Computed values

trigonal Ni7Co2 [No. 162] by LDA+SOC → DOS within ~0.2 eV of EF 1.327 states/eV per atom, largest atomic spin magnetic moment 1.592 μ_B, largest orbital moment magnitude on any atom 0.063 μ_B
rhombohedral Al4Pt2W [No. 166] by PBEsol → formation energy per atom -0.59 eV atom⁻¹
rhombohedral Y3O2 [No. 166] by MACE-MPA-0 (machine-learned potential) → V/N 17.9 A^3/atom
IrCu2Al4 [Cmmm], at 6 GPa by HSE06 → V/N 13.9 A^3/atom
Nb3AlN2 [P63/mmc] by SevenNet-l3i5 (machine-learned potential) → formation energy per atom -0.73 eV atom⁻¹
Mg2Hg6S5Se3 [P3m1], -2.4% biaxial strain in the (11-20) plane by MACE-MPA-0+D3(BJ) (machine-learned potential) → strain energy per atom 5.199 meV atom⁻¹, mean biaxial stress (tension positive) -1.258 GPa
Y2ScGaN4 [C2] by LDA → calculated electronic band gap 0.46 eV
rhombohedral NiCoVSi3 [No. 160] by MN15 → calculated minimum direct energy gap 2.785 eV, median ħω of optical transitions 4.725 eV